Calculated properties

Compound	Case	Functional	Remark	Result
*CH₂OH → *CHOH + *H on TaSi₂(101̄2) (Si-terminated)	-	harmonic transition-state theory on RPBE//rev-vdW-DF2	-	200 °C forward rate constant, log10(k/s⁻¹) 3.2; 300 °C forward rate constant, log10(k/s⁻¹) 5.0; 400 °C forward rate constant, log10(k/s⁻¹) 6.3
the reaction cyclo[C(CH3)(SiH3)CHCHCHCH]* → cyclo[C(CH3)(SiH2)CHCHCHCH]* + H* on Sc/Si-terminated ScSi(010) (axes c < a < b)	-	harmonic transition-state theory on optB88-vdW//rev-vdW-DF2	the same calculation in rev-vdW-DF2 missed its lab check on barriers; the program warned about an electronic state; it probably has a faster way to split	200 °C forward rate constant, log10(k/s⁻¹) 10.8; 300 °C forward rate constant, log10(k/s⁻¹) 11.3; 400 °C forward rate constant, log10(k/s⁻¹) 11.6; log10 of the reverse rate constant in s⁻¹ at 300 °C, per site at unit coverages 9.2; base-10 logarithm of the reactive sticking coefficient at 300 °C 0.0
the reaction Rh(cod)(Cp)* → Rh(Cp)* + cod* on Rh(211)	cod: 1,5-cyclooctadiene	harmonic transition-state theory on rev-vdW-DF2	this method missed its lab check on barriers; DFT didn't follow the whole path	200 °C forward rate constant, log10(k/s⁻¹) 8.7; 300 °C forward rate constant, log10(k/s⁻¹) 9.5; 400 °C forward rate constant, log10(k/s⁻¹) 10.0; log10 of the reverse rate constant in s⁻¹ at 300 °C, per site at unit coverages -4.2; base-10 logarithm of the reactive sticking coefficient at 300 °C 0.0
the reaction BH2* → BH* + H* on Ni(111)	-	harmonic transition-state theory on RPBE//rev-vdW-DF2	-	200 °C forward rate constant, log10(k/s⁻¹) 12.2; 300 °C forward rate constant, log10(k/s⁻¹) 12.4; 400 °C forward rate constant, log10(k/s⁻¹) 12.6; log10 of the reverse rate constant in s⁻¹ at 300 °C, per site at unit coverages 10.9
the reaction (Cp)* → CHCHCHCHCH* on Si-terminated C49-TiSi2(021) (axes a < c < b)	-	harmonic transition-state theory on RPBE//rev-vdW-DF2	-	200 °C forward rate constant, log10(k/s⁻¹) 1.1; 300 °C forward rate constant, log10(k/s⁻¹) 3.1; 400 °C forward rate constant, log10(k/s⁻¹) 4.4; base-10 logarithm of the reverse reaction rate constant in s⁻¹ at 300 °C 5.1
dissociation step *CHCHO → *HCO + *CH on the (110) facet of Mo	-	harmonic transition-state theory on optB88-vdW//rev-vdW-DF2	the same calculation in rev-vdW-DF2 missed its lab check on barriers	200 °C forward rate constant, log10(k/s⁻¹) 5.7; 300 °C forward rate constant, log10(k/s⁻¹) 7.0; 400 °C forward rate constant, log10(k/s⁻¹) 7.9; log10 of the reverse rate constant in s⁻¹ at 300 °C, per site at unit coverages 1.6
Ti(CH₃)* + H* → Ti* + CH₄* over the N/Ti-terminated TiN (100) surface	-	harmonic transition-state theory on optB88-vdW//rev-vdW-DF2	the same calculation in rev-vdW-DF2 missed its lab check on barriers; the saddle is only one stage's, and another may be higher; a lower minimum lies just before the saddle; DFT didn't follow the whole path	log10 k_fwd (s⁻¹ per site, unit coverages) at 200 °C 10.1; log10 k_fwd (s⁻¹ per site, unit coverages) at 300 °C 10.7; log10 k_fwd (s⁻¹ per site, unit coverages) at 400 °C 11.1
the reaction Al(CH3CH(CH2)CH3)2F* → Al(CH3CH(CH2)CH3)2* + F* on Al/Rh-terminated RhAl(110)	-	harmonic transition-state theory on RPBE//rev-vdW-DF2	-	200 °C forward rate constant, log10(k/s⁻¹) 4.9; 300 °C forward rate constant, log10(k/s⁻¹) 6.4; 400 °C forward rate constant, log10(k/s⁻¹) 7.4; log10 of the reverse rate constant in s⁻¹ at 300 °C, per site at unit coverages 9.3; base-10 logarithm of the reactive sticking coefficient at 300 °C -10.0